First-principles data

Formula  Symmetry  Case  Method  Remark  Conduction-band effective mass [m_0]  measured
W2Mo2S7Se  Pm  -  PBE+D3(BJ)  doubtful  0.58  -
H₅AsP₂O₁₀  #2  -  LDA  -  1.19  -
Cd₄HgTeSe₄  #8  -  r2SCAN  -  0.06  -
Zr2Br5Cl3  P1  -  TPSS  doubtful  3.37  -
SnGeSi₆O₁₆  #12  -  LDA  -  0.49  -
Ge₂BiSbS₅  #8  -  r2SCAN  -  0.20  -
Al₆P₂As₃Sb  #8  -  r2SCAN  doubtful  0.32  -
WMoS2Se2  Cm  sheet, 3 layers  r2SCAN+D3(BJ)  -  0.42  -
MoW₃Se₁₂  #75  -  GFN1-xTB (tight binding)  -  0.78  -
Ge₂Sn₃SiN₈  #6  -  PBE  -  0.22  -
Na₂NbSbO₆  #146  -  PBE  doubtful  0.79  -
alpha-quartz SiO2  P3221  -  mBJ  -  0.57  SiO2 (amorphous): electron mass = 0.5 m_e (film, tunnelling effective mass, thermally grown thin oxide, Fowler-Nordheim tunnelling)